Calculated properties

r²SCAN+U predicts that MnInF4 (P-1) has a V_zz at the In nucleus of -16.6 ×10²¹ V/m², an asymmetry parameter of the electric field gradient at In of 0.34, an In NQCC (absolute value) of 309 MHz and a highest-frequency In NQR line of 51.0 MHz.

r2SCAN predicts that GdVO₂(SeO₃)₂ (P2₁/m, No. 11) has an avg. Bader charge (Gd) of 2.28 e, an avg. Bader charge (V) of 2.33 e, an avg. Bader charge (Se) of 2.13 e and an avg. Bader charge (O) of -1.11 e.

GW (G₀W₀@r²SCAN) gives InPO₄ (Pnma, No. 62) a calculated smallest direct gap of 6.22 eV, a Z_VBM of 0.80, a QP weight at the CBM of 0.85, a calculated E_g (with SOC) of 6.03 eV and a calculated direct gap E_g,dir with spin-orbit coupling included of 6.22 eV. As measured, InPO4 (orthorhombic, Cmcm) has a band gap of 4.5 eV.

r2SCAN predicts that NaSrScF₆ (P3̄1c, No. 163) has a mean atoms-in-molecules (AIM) basin volume for Na of 7.9 Å³, a mean atoms-in-molecules (AIM) basin volume for Sr of 17.9 Å³, a mean atoms-in-molecules (AIM) basin volume for Sc of 8.1 Å³ and a mean atoms-in-molecules (AIM) basin volume for F of 17.4 Å³.

r²SCAN+rVV10 gives RbCaCdCl₅ (C2/c, No. 15) a hole effective mass at 8° from [101] of 3.1 m_e, a m_h* along b of 15 m_e and a hole effective mass at 13° from [101̄] of 18 m_e.

r²SCAN+rVV10 gives CsLiUTe3 (Cmcm) a Li NQCC (absolute value) of 0.039 MHz and a highest-frequency Li NQR line of 0.022 MHz.

r2SCAN predicts that the 121Sb Mössbauer spectrum of ScPt5Sb (P4/mmm) has a Sb Mössbauer isomer shift with respect to InSb of 2.67 mm/s, a Sb Mössbauer quadrupole coupling constant e²qQ of 0.17 mm/s, a V_zz at the Sb nucleus of -0.40 ×10²¹ V/m² and an asymmetry parameter of the electric field gradient at Sb of 0.00.

r²SCAN+rVV10 predicts that Y₃ScTe₄ (Cmmm, No. 65) has an orbital-resolved DOS at E_F for Y 4d (eV⁻¹ per Y atom) of 0.93, an orbital-resolved DOS at E_F for Sc 3d (eV⁻¹ per Sc atom) of 1.67, an orbital-resolved DOS at E_F for Te 5s (eV⁻¹ per Te atom) of 0.010 and an orbital-resolved DOS at E_F for Te 5p (eV⁻¹ per Te atom) of 0.084.

r2SCAN gives La₂Ni₄GeP₃ (P4̄m2, No. 115) a shear modulus of 70.9 GPa, a Young modulus of 181 GPa, a Poisson's ratio of 0.28, a mass per unit volume of 7.16 g/cc, a bulk modulus (K) of 136 GPa and a universal anisotropy factor A_U of 0.33.

r2SCAN gives Zr₂WAl₃ (R3̄m, No. 166) a V_zz at the Zr nucleus of 6.11 ×10²¹ V/m², an asymmetry parameter of the electric field gradient at Zr of 0.00, a Zr NQCC (absolute value) of 26.0 MHz, a highest-frequency Zr NQR line of 7.81 MHz, a V_zz at the W nucleus of 15.8 ×10²¹ V/m² and an asymmetry parameter of the electric field gradient at W of 0.00.

HSE06 predicts that MgCoF₄ (I4₁md, No. 109) has a calculated smallest direct gap of 5.23 eV.

r²SCAN+rVV10 gives Cs₄Ca₃InCl₁₂ (Im3̄m, No. 229) a heat of formation of -2.42 eV per atom.

r2SCAN gives the Mössbauer signal from 99Ru nuclei in Sc₁₁Ru₄ (Fm3̄m, No. 225) a mean IS (vs. metallic Ru) of 0.14 mm/s.

r2SCAN predicts that ScZrAuIn (P4mm, No. 99) has a reflectance (λ = 450 nm) of 43 %, a reflectance (λ = 550 nm) of 45 %, a reflectance (λ = 633 nm) of 48 % and a reflectance (λ = 650 nm) of 49 %.

r2SCAN gives W₃MoFe₈ (P3m1, No. 156) a shortest Fe–Fe bond length of 2.35 Å, a W–Fe nearest-neighbor distance of 2.77 Å and a Mo–Fe nearest-neighbor distance of 2.78 Å.

r2SCAN gives VMoRh₆ (P6̄m2, No. 187) an imaginary dielectric function ε_2 (interband only) at 0.5 eV of 63, an imaginary dielectric function ε_2 (interband only) at 0.75 eV of 56, an imaginary dielectric function ε_2 (interband only) at 1 eV of 43, an imaginary dielectric function ε_2 (interband only) at 1.25 eV of 45, an imaginary dielectric function ε_2 (interband only) at 1.5 eV of 62 and an imaginary dielectric function ε_2 (interband only) at 2 eV of 64.